DFT results

[ωB97M(2)//PBE0-D3(BJ)] gas-phase reaction Ru(acac)2(cod) + H2 → RuH(acac)(cod) + Hacac, acac: acetylacetonato, cod: 1,5-cyclooctadiene (remark: not checked against measurements): enthalpy change of the reaction at 298 K = 83.9 kJ mol⁻¹
[r2SCAN meta-GGA] amorphous In-Ga-Zn oxide (In:Ga:Zn = 1:3:6), O atom (neighbours Ga at 1.83 Å (which has 4 O), Zn at 1.97 Å (4 O), Zn at 2.10 Å (4 O), Zn at 2.25 Å (5 O); 2.92 Å from the defect) at an O vacancy (charge +1; the missing O was bonded to 1 Ga and 3 Zn; nearest metals Zn at 1.7 Å, Zn at 1.7 Å, Zn at 2.5 Å, Ga at 2.8 Å and Zn at 3.1 Å) (remark: not checked against measurements; a learned potential made the glass; this form is never the stable one in HSE06): one-third of the trace of the ¹⁷O hyperfine tensor = -51.9 MHz, principal ¹⁷O hyperfine coupling constant of smallest magnitude = -45.1 MHz, intermediate-magnitude principal component of the oxygen-17 hyperfine interaction = -45.2 MHz, ¹⁷O hyperfine tensor eigenvalue of greatest magnitude = -65.4 MHz
[r2SCAN meta-GGA] amorphous In-Ga-Zn oxide (In:Ga:Zn = 4:1:1), O atom (neighbours Ga at 1.81 Å (which has 4 O), Ga at 1.87 Å (4 O), Zn at 1.95 Å (4 O)), defect-free, quenched sample 2 (remark: not checked against measurements; a learned potential made the glass): initial-state O 1s core-level shift (CLS) from the mean O binding energy in the defect-free film = 0.33 eV
[LAK on r²SCAN geometries] amorphous In-Ga-Zn oxide (In:Ga:Zn = 1:1:2), O atom (bonded to 2 In and 2 Zn; 2.37 Å from the defect) at interstitial H (charge -1; as a hydroxyl; nearest metals Zn at 2.4 Å, Zn at 2.5 Å, Zn at 2.6 Å, In at 2.8 Å and Zn at 3.1 Å) (remark: such values missed their lab check; a learned potential made the glass; it may ionize in a larger cell; metals trap two of the electrons, and in HSE06 such forms are almost never as stable as charge +1): C_Q (e²qQ/h) of ¹⁷O = 0.53 MHz
[transition-state theory on HSE06-D3(BJ)//r²SCAN+rVV10] H-covered Si(001)-2×1, reaction GeCl2(g) + H* → GeHCl2* (insertion in a surface bond) at a surface Ge atom next to Ge, 2.36 nm² cell (remark: not checked against measurements): log_10 r for barrier crossing from the gas phase (r in s⁻¹ per unoccupied site, p = 1 Torr, T = 400 °C) = -2.2, log_10 r for barrier crossing from the gas phase (r in s⁻¹ per unoccupied site, p = 1 Torr, T = 600 °C) = -1.4, log_10 r for barrier crossing from the gas phase (r in s⁻¹ per unoccupied site, p = 1 Torr, T = 800 °C) = -0.8, log_10 r for barrier crossing from the gas phase (r in s⁻¹ per unoccupied site, p = 1 Torr, T = 1000 °C) = -0.4, log10 surface reaction rate constant (s⁻¹, from the adsorbed state, 400 °C) = 3.9, log10 surface reaction rate constant (s⁻¹, from the adsorbed state, 600 °C) = 5.9
[r²SCAN with spin–orbit coupling + Boltzmann transport with a constant mean free path] B2 RhAl (Pm-3m), r2SCAN structure (remark: the same calculation in r2SCAN missed its lab check; the mean Hall coefficient's sign depends on the scattering that is assumed): ordinary Hall effect (OHE) coefficient at 295 K (weak field, negative for electrons) = -2.03 ×10⁻¹⁰ m³/C
[harmonic transition-state theory on r²SCAN+rVV10//rev-vdW-DF2] surface reaction Al(N(CH3)2)3(ads) + TiCl4(ads) → Al(N(CH3)2)3Cl(ads) + TiCl3(ads) on Al-terminated γ-TiAl(110) (remark: the same calculation in rev-vdW-DF2 missed its lab check on barriers; the slab's lower magnetic state isn't used): log10 of the forward rate coefficient in s⁻¹ per surface site at 200 °C, for unit coverages of the reactants = 0.6, log10 of the forward rate coefficient in s⁻¹ per surface site at 300 °C, for unit coverages of the reactants = 2.8, log10 of the forward rate coefficient in s⁻¹ per surface site at 400 °C, for unit coverages of the reactants = 4.4
[HSE06 hybrid DFT] monoclinic (P21/c) Hf0.5Zr0.5O2 with Gd on 12.5% and Ti on 6.25% of cation sites and compensating vacancies on 3.12% of O sites, fully relaxed Hf13Zr13Gd4Ti2O62 supercell, one special quasi-random structure: εr^S (static, mean) = 19.3, smallest principal static relative permittivity, strain-clamped = 16.1, intermediate principal static dielectric constant at constant strain = 20.2, ε_max^S (static, largest principal value) = 21.7